crystal, symmetry, case, method, remark, result
an As vacancy near the interface of Al2O3 on Ga-terminated GaAs(001), -, "4.7 Å into the GaAs from interface 1, the upper cation-terminated (001) face of GaAs against Al2O3, at a site bonded to 4 Ga, Fermi level at the VBM of GaAs, against grey As", HSE06 hybrid DFT, one site in one model; not checked against measurements, formation energy for a defect charge of +2 3.28 eV; formation energy for a defect charge of +1 3.01 eV; formation energy for a defect charge of 0 3.73 eV; formation energy for a defect charge of -1 4.39 eV
fragmentation of surface-bound SiH3CH3 into CH3 and SiH3 adsorbates on Si-terminated NbSi2(10-12) after preadsorption of 9.1 × 10¹⁴ Cl atoms/cm², -, 1.53 nm² cell, rev-vdW-DF2, "this method missed its lab check on clean surfaces' barriers; the surface itself rearranges; an adsorbed state may be short-lived; the layer has a lower arrangement that the search missed; the layer rearranges into a lower form than its reference; the search may have missed a lower arrangement of the layer; may include a further rebuilding of the surface; only an estimate, as no saddle converged", "ETS − EIS, with the adsorbed reactant as initial state 1.42 eV"
ordered Hf0.5Zr0.5O2, Pc, "defect pair of a vacancy on the O sublattice and substitutional W on the Hf site (VO–WHf), polar orthorhombic phase, Hf and Zr in alternate (001) planes, charge -1, spin 1/2, on the O site with 1 Hf and 2 Zr at a mean 2.11 Å, about C1 symmetry, nucleus: W with 5 O at 2.02 to 2.28 Å and 1 Zr at 2.81 Å, part of the defect and with the most spin", PBEsol on HSE06 geometries, "transition-metal guests' couplings missed their lab check; this charge is never the stable one; the ground state is unsure; much of the isotropic part may be the PAW potential's error; the PAW potential made test molecules' isotropic parts too large; the orbital term is left out, and may be large; the isotropic part lacks core polarization", ¹⁸³W isotropic hyperfine coupling constant -70.9 MHz
"silanol-terminated SiO2 (α-cristobalite, (101) face) with 4.9 single ≡Si–OH sites per nm²", -, "surface O atom (bonded to Si, and to Hf of the adsorbate; 0.4 Å below the adsorbate-free surface's top heavy atom) beside the adsorbed product of the step O-Hf(C5H5)(NMe2)2* + N2H4 → O-Hf(C5H5)(NMe2)(NHNH2)* + HNMe2 (earlier: HfCp(NMe2)3 binds at O-H and loses NMe2 as HNMe2), coverage 0.61 per nm²", r2SCAN+rVV10, the product may have lower forms, internuclear distance of the oxygen-silicon bond 1.60 Å; O–Hf bond length to the adsorbate 1.97 Å
"aqueous cleavage of the Si-Si bond of SiH-Si at a corner of a ten-atom cage cut from silicon and capped with H, as on a (111) face (a cluster model of silicon) by water (helped by H3PO4)", -, "3 further explicit waters, etchant at 1 mol/L, associative path", ωB97M-V/C-PCM//B3LYP-D4, this method missed its lab check, "ΔGRC relative to isolated reactants (T = 25 °C) 41.5 kJ mol⁻¹; G(TS1) − G(separated reactants) for Si–O bond formation with H transfer at 25 °C 169.6 kJ mol⁻¹; relative free energy ΔG of the adduct IM1 at 25 °C (separated reactants taken as zero) 149.6 kJ mol⁻¹; ΔG of the second intermediate vs. separated reactants (bond broken, new group bound to the center, 25 °C) 143.8 kJ mol⁻¹; product-complex free energy at 25 °C, referenced to the free reactants -4.7 kJ mol⁻¹"
2H-WS2 (P63/mmc) with V on 3.12% of the W sites (5.7×10²⁰ cm⁻³), -, "bulk layered crystal, periodic array of neutral dopants, at the undoped r2SCAN+rVV10 lattice, no spin-orbit coupling", HSE06 on r2SCAN+rVV10 geometries, not checked against measurements, "distance of EF below the VB edge (undoped host, equal number of holes, jellium countercharge) 0.395 eV"
an As vacancy near the interface of Al2O3 on In0.5Ga0.5As(110), -, "0.6 Å into the In0.5Ga0.5As from interface 1, the upper (110) face of In0.5Ga0.5As against Al2O3, at a site bonded to 1 Al + 2 Ga + 1 In", r2SCAN meta-GGA, one site in one model; includes a wider rearrangement of the stack; not converged with the cell's size; the same calculation in HSE06 missed its lab check, effective correlation energy U_eff at charge state 0 -0.21 eV
"iridium (100) surface, bare before adsorption, with 3.4 × 10¹⁴ S atoms/cm² adsorbed", -, 1.18 nm² cell, r2SCAN+rVV10, -, mean atoms-in-molecules (AIM) charge by Bader partitioning for added S with Ir coordination number 4 -0.33 e; mean S-Ir bond length for added sulfur bonded to 4 Ir 2.390 Å